| Formula | System | Theory | Remark | Voronoi spin population of the atom [electrons] | Atomic s spin population ρ_s (PAW sphere) [electrons] | Site-projected net spin of p character (PAW sphere) [electrons] | Atomic d spin population ρ_d (PAW sphere) [electrons] |
|---|---|---|---|---|---|---|---|
| silicon-I | Zn-Ga pair (ZnSi–GaSi), charge 0, spin 1/2, about Cs symmetry, nucleus: Si with 3 Si at 2.32 to 2.36 Å and 1 Zn at 2.39 Å, with the most spin, mean of 2 alike | HSE06 hybrid DFT | probably depends on the cell's size | 0.139 | 0.006 | 0.059 | 0.001 |